| formula | symmetry | functional | remark | enthalpy of mixing ΔH_mix from the I4/mmm end members Ta3Se2 and V3Se2 [meV per atom] |
|---|---|---|---|---|
| Ta3V3Se4 | Amm2 | LDA | doubtful: it includes the strain energy of another functional's geometry | 29.79 |